First-principles data

Cs2Li2GeO4 [P-1] by HSE06 → calculated minimum direct band gap 5.42 eV, calculated E_g (with SOC) 5.32 eV
SnO2 [Pnma] by r2SCAN → heat of formation -1.7 eV/atom [experiment: SnO2 (rutile, P42/mnm): formation enthalpy -138.8 kcal/mol, or -2.006 eV/atom]